Simulation summary

A15 elemental iron, +2.4% biaxial strain in (001), no Poisson relaxation by r2SCAN → lowest zone-center optical phonon frequency (negative if imaginary) 79.84 cm-1